First-principles data

We ran r²SCAN on orthorhombic Ca₄Pd₂CuAgP₄ (Imm2, orthorhombic) and found that its formation energy is -1.0 eV per atom.
We ran HSE06 on PdAgZnIn (F-43m) (remark: doubtful: it includes the strain energy of another functional's geometry) and found that its formation energy is -0.4 eV per atom.
When Sb2SSeTe (Cm) is calculated with rVV10, the formation energy is -0.2 eV per atom.
We ran PET-OMat-S (machine-learned potential) on VTaNbC3 (P3m1) and found that its formation energy is -0.5 eV per atom.
We ran MS0 on triclinic Te₂O₃ClF (P1, triclinic) (remark: doubtful: it includes the strain energy of another functional's geometry) and found that its formation energy is -1.2 eV per atom.
We ran r²SCAN on monoclinic CoRu₃Ag₆Cu₆ (Pm, monoclinic) (remark: doubtful) and found that its formation energy is 0.3 eV per atom.
When LiCo6Ge6 (P6/mmm) is calculated with HSE06 (remark: doubtful: it includes the strain energy of another functional's geometry), the formation energy is 0.0 eV per atom.
We ran LDA on monoclinic HgZn₄S₂Te₃ (Cm, monoclinic) (remark: doubtful: it includes the strain energy of another functional's geometry) and found that its formation energy is -0.4 eV per atom.
When monoclinic Zn₄SnPbGe₂As₈ (C2, monoclinic) is calculated with r²SCAN, the formation energy is -0.2 eV per atom.
When rhombohedral Tl₂ZrBr₆ (R-3, rhombohedral) is calculated with r²SCAN (remark: doubtful: it includes the strain energy of another functional's geometry), the formation energy is -1.5 eV per atom.
When tetragonal Ti₄N₃ (I4/mmm, tetragonal) is calculated with optB86b-vdW (remark: doubtful: it includes the strain energy of another functional's geometry), the formation energy is -1.7 eV per atom.
When orthorhombic BaY₃Ru (Pmma, orthorhombic) is calculated with r²SCAN, the formation energy is -0.2 eV per atom.
When trigonal SrSn₂Ge₂ (P-3m1, trigonal) is calculated with r2SCAN+rVV10 (remark: doubtful: it includes the strain energy of another functional's geometry), the formation energy is -0.3 eV per atom.
We ran PBEsol+SOC on tetragonal TiAgAl₂ (I-4m2, tetragonal) and found that its formation energy is -0.2 eV per atom.
We ran LDA on orthorhombic ruthenium diboride (remark: doubtful: it includes the strain energy of another functional's geometry) and found that its formation energy is -0.3 eV per atom.
We ran RPA@r2SCAN on tetragonal Sr₂TaNbN₂O₄ (I4, tetragonal) and found that its formation energy is -2.5 eV per atom.
We ran PBEsol on monoclinic Lu₂Sc₂HfN₄ (Cm, monoclinic) and found that its formation energy is -1.8 eV per atom.
We ran r²SCAN on rhombohedral TaNb₆Co₆ (R-3m, rhombohedral) and found that its formation energy is -0.1 eV per atom.
When hexagonal CuAg₃ (P6₃/mmc, hexagonal) is calculated with r²SCAN, the formation energy is 0.1 eV per atom.
When trigonal SrMn₂F₆ (P-31m, trigonal) is calculated with r2SCAN+rVV10 (remark: doubtful: it includes the strain energy of another functional's geometry), the formation energy is -3.3 eV per atom.
We ran BEEF-vdW on Mn3Co5Ni2 (P4/mmm) (remark: not the ground state; doubtful: it includes the strain energy of another functional's geometry) and found that its formation energy is 0.1 eV per atom.
When monoclinic Y₃Sc₇ (C2/m, monoclinic) is calculated with r2SCAN+D3(BJ)-ATM (remark: doubtful: it includes the strain energy of another functional's geometry), the formation energy is 0.1 eV per atom.
We ran HSE06 on orthorhombic RhCuAg₇ (Imm2, orthorhombic) and found that its formation energy is 0.1 eV per atom.
When tetragonal Cu₂ZrF₈ (I422, tetragonal) is calculated with HSE06, the formation energy is -2.8 eV per atom.
When monoclinic LuScCF₂ (C2/m, monoclinic) is calculated with HSE06, the formation energy is -2.6 eV per atom.
We ran r²SCAN on tetragonal HfTiTa₂Ge₂ (I4mm, tetragonal) and found that its formation energy is -0.6 eV per atom.
We ran GAM on rhombohedral Zr₆Ti₁₂O (R-3m, rhombohedral) (remark: doubtful: it includes the strain energy of another functional's geometry) and found that its formation energy is -0.2 eV per atom.
When orthorhombic Zr₂CoNi₃Ge₃ (Amm2, orthorhombic) is calculated with PBEsol, the formation energy is -0.6 eV per atom.
When tetragonal Hf₂VGe₂ (P4/mbm, tetragonal) is calculated with LDA (remark: doubtful: it includes the strain energy of another functional's geometry), the formation energy is -0.6 eV per atom.
We ran PBEsol on tetragonal K₂NaSbO₄ (I-4, tetragonal) and found that its formation energy is -1.6 eV per atom.
We ran PBEsol on monoclinic In₃Ga₃PSb₅ (Cm, monoclinic) and found that its formation energy is -0.1 eV per atom.
When orthorhombic Cs₄CdHgTe₄ (I222, orthorhombic) is calculated with LDA (remark: doubtful: it includes the strain energy of another functional's geometry), the formation energy is -0.8 eV per atom.